HgWO4 in I4_1/a by HSE06 -> calculated bandgap 3.51 eV